Within DFT-r2SCAN, Ni solute at the Σ19 (116)/[1$\bar{1}$0] symmetrical tilt grain boundary of bcc Mo (1 solute atom per 0.61 nm²) (remark: this method missed its lab check) is found to have a minimum segregation energy over all sites, relative to a substitutional site in bulk Mo (negative if bound) of -1.76 eV.